Sr2AuCu (Amm2) by DFT (LDA) => cell volume per atom 27 A^3/atom